Computed values

ordered Ga<sub>0.5</sub>Al<sub>0.5</sub>S (space group C2/c)
functional: r²SCAN+rVV10
shear modulus: 8 GPa
Young's modulus: 21 GPa

LaCoO<sub>3</sub> (space group P2<sub>1</sub>/m)
functional: r²SCAN+U
shear modulus: 54 GPa
Young's modulus: 146 GPa
measured: LaCoO3 (R-3c): Young's modulus = 83 GPa (ceramic)

In<sub>12</sub>Sn<sub>5</sub>Te<sub>12</sub> (space group I-43m)
functional: r²SCAN+rVV10
shear modulus: 16 GPa
Young's modulus: 41 GPa

InGaO3 (space group R3m)
functional: r2SCAN
shear modulus: 80 GPa
Young's modulus: 212 GPa

Mo3ReC2 (space group P-6m2)
functional: r2SCAN
shear modulus: 110 GPa
Young's modulus: 297 GPa

YOCl (space group Pmmn)
functional: r2SCAN
shear modulus: 17 GPa
Young's modulus: 41 GPa

Lu<sub>3</sub>InCr<sub>6</sub>O<sub>24</sub> (space group C2)
functional: r2SCAN
shear modulus: 19 GPa
Young's modulus: 54 GPa

Ba<sub>5</sub>Ru<sub>2</sub>O<sub>9</sub>Cl<sub>2</sub> (space group P6<sub>3</sub>/mmc)
functional: r²SCAN+rVV10
shear modulus: 24 GPa
Young's modulus: 64 GPa

BaSr<sub>2</sub>(O<sub>2</sub>)<sub>3</sub> (space group P-1)
functional: r2SCAN
shear modulus: 40 GPa
Young's modulus: 103 GPa

α-Co<sub>2</sub>P<sub>2</sub>O<sub>7</sub>
functional: r²SCAN+U
shear modulus: 56 GPa
Young's modulus: 146 GPa

Na<sub>2</sub>Li<sub>3</sub>Fe<sub>5</sub>O<sub>10</sub> (space group Pna2<sub>1</sub>)
functional: r²SCAN+U+rVV10
shear modulus: 34 GPa
Young's modulus: 90 GPa

Re<sub>25</sub>Ga<sub>4</sub> (space group I-43m)
functional: r2SCAN
shear modulus: 74 GPa
Young's modulus: 207 GPa